Simulation summary

As2ErNi2 [I4/mmm]
functional: DFT (r2SCAN)
remark: 4f moments left out
net moment: 0.00 μB/atom

RuY2 [I4/mcm]
functional: DFT (PBE)
net moment: 0.00 μB/atom

AsCu2 [P-62m]
functional: DFT (r2SCAN)
net moment: 0.00 μB/atom

Li11Rh7Pd4Ga22 [C2/m]
functional: DFT (r2SCAN)
net moment: 0.00 μB/atom